Simulation summary

We ran RPBE//r²SCAN+rVV10 on the reaction O-H* + HfCpCl3 → O-HfCl3* + CpH (HfCpCl3 = trichloro(cyclopentadienyl)hafnium) on TiN(111) + 1 ML O (next-layer N sites) + 1/3 ML H (on O) (0.93 nm² cell) (remark: r2SCAN+rVV10 missed its lab check on barriers) and found that its barrier height measured from the adsorbed state is 1.70 eV and its apparent barrier (transition state vs. separated reactants) is 1.77 eV.
When Ba on Si's site in beta-Si3N4 (P63/m) (in the growth that favours it most, with chemical potentials relative to the elements of -2.52 eV for Ba and -1.6 eV for Si) is calculated with r²SCAN with HSE06 band edges (remark: not converged with the cell's size; not checked against measurements), the charge-state -2 formation energy (EF at the VB maximum) is 12.63 eV and the formation energy (EF = Eg/2) is 6.86 eV.
We ran optB88-vdW//rev-vdW-DF2 on the conversion of Ta(NH)Cl5* to Ta(HCl)NCl4* on N-terminated ε-TaN(10-11) (remark: the same calculation in rev-vdW-DF2 missed its lab check; the path may rise further; only an estimate, as no saddle converged; the top lies below the separated reactants or products) and found that its reaction barrier measured from the adsorbed reactant is 0.63 eV.
When the reaction aniline → NHPh* + H* (by N-H scission, opening one of the surface's Si-Si bonds) on Si(110), with one H on each top Si atom (1.25 nm² cell) is calculated with r²SCAN+rVV10, the newly formed H-Si bond length in the product is 1.50 angstrom and the newly formed N-Si bond length in the product is 1.74 angstrom.